{"formula": "baddeleyite-type HfO2", "case": "defect pair of Al substituting for Hf and N substituting for O, net charge +2, oxygen site of coordination number 3, defect symmetry C1", "xc": "HSE06 at r²SCAN's lattice", "average distance between the defect N atom and 2 neighboring O atoms [Å]": 1.423}